crystal & symmetry & system & theory & remark & result \\
\hline
N (nitrogen) & Immm & pressurized to 1.5 GPa & TASK & doubtful & hole effective mass m$_{h}$* harmonically averaged over directions 4.299 mₑ \\
Mg$_{6}$Te$_{5}$Se & C2/m & - & HSE06 & doubtful & hole effective mass m$_{h}$* harmonically averaged over directions 0.529 mₑ \\
MgTiF6 & P-31c & - & r2SCAN & doubtful & hole effective mass m$_{h}$* harmonically averaged over directions 8.658 mₑ \\
C$_{2}$H$_{7}$N$_{3}$O$_{2}$ & P$\bar{1}$ & pressurized to 1 GPa & LDA & doubtful & hole effective mass m$_{h}$* harmonically averaged over directions 3.051 mₑ \\
C14H14PtO16 & P-1 & - & r²SCAN+rVV10 & doubtful & hole effective mass m$_{h}$* harmonically averaged over directions 4.816 mₑ \\
Cs$_{3}$MoO$_{3}$H$_{3}$ & R3 & +2% strain along [1$\bar{1}$00], no Poisson relaxation & PBEsol & doubtful & hole effective mass m$_{h}$* harmonically averaged over directions 8.248 mₑ \\
YF3 & P63/mmc & - & r2SCAN & - & hole effective mass m$_{h}$* harmonically averaged over directions 2.344 mₑ \\
Si3CO8 & C2 & - & PBEsol & doubtful & hole effective mass m$_{h}$* harmonically averaged over directions 5.655 mₑ \\
HfZr$_{2}$S$_{2}$Se$_{4}$ & P3m1 & - & rev-vdW-DF2 & doubtful: the gap is so narrow that the bands may be inverted & hole effective mass m$_{h}$* harmonically averaged over directions 0.261 mₑ \\
C$_{6}$H$_{4}$N$_{2}$O$_{4}$ & P2$_{1}$/c & pressurized to 3 GPa & r²SCAN+D3(BJ) & doubtful & hole effective mass m$_{h}$* harmonically averaged over directions 2.715 mₑ \\
rhombohedral potassium niobate & R3m & strained +2.25% in shear between [11$\bar{2}$0] and [1$\bar{1}$00] & LDA & doubtful & hole effective mass m$_{h}$* harmonically averaged over directions 1.401 mₑ \\
chalcopyrite MgSiP2 & I-42d & -1.5% uniaxial strain along [110] & LAK & - & hole effective mass m$_{h}$* harmonically averaged over directions 0.413 mₑ \\
AlBN$_{2}$ & P3m1 & - & PBEsol & - & hole effective mass m$_{h}$* harmonically averaged over directions 0.836 mₑ; G$_{VRH}$ 141.8 GPa; isotropic Young's modulus in the Voigt–Reuss–Hill (VRH) scheme 358.5 GPa; elastic constant C$_{11}$ 435.8 GPa; elastic constant C$_{12}$ 162.2 GPa \\
Pb3S2Te & P63mc & - & r2SCAN & - & hole effective mass m$_{h}$* harmonically averaged over directions 0.480 mₑ \\
Ga3Al2P4Sb & Imm2 & +4.5% biaxial strain in the (001) plane & PBEsol & - & hole effective mass m$_{h}$* harmonically averaged over directions 0.215 mₑ; strain-induced change in total energy 29.76 meV atom⁻¹; average in-plane stress (tensile positive) 4.676 GPa \\
C$_{6}$H$_{11}$F$_{6}$N$_{2}$P & P2$_{1}$/c & pressurized to 2 GPa & rVV10 & doubtful: two programs disagree under rVV10 & hole effective mass m$_{h}$* harmonically averaged over directions 6.345 mₑ \\